DFT results

crystal  symmetry  functional  shear modulus [GPa]  Young's modulus [GPa]
Cu2CdGeTeS3  Cm  r2SCAN  27  71